Simulation summary

Crystal, System, Method, Remark, Lower limit of log10 of the uptake-rate ratio Cu(111)/SiOCH at 150 °C, Upper limit of the log10 uptake-rate ratio Cu(111)/SiOCH at 150 °C
pristine Cu(111) against a methylated amorphous SiO2 model of SiOCH bearing 2.8 Si-CH3 and 1.4 OH groups per nm², "initial uptake of bis(ethylcyclopentadienyl)ruthenium after the inhibitor CF3COOH (100 Pa; a layer with a one-molecule gap in each cell wherever it stays), at 10 Pa precursor", transition-state theory on optB88-vdW//r2SCAN+rVV10 (no better than guessing on published processes), "r2SCAN+rVV10 missed its lab check on sticking probabilities; first steps on ideal surfaces, not a film's selectivity; one patch of a glass that a learned potential made; the limits are for a further step that takes 1 s or no time; the slab may have a lower form; this approach missed its lab check on selectivity; uptake on Cu(111) is rough; uptake on SiOCH may be too high", 7.6, 18.1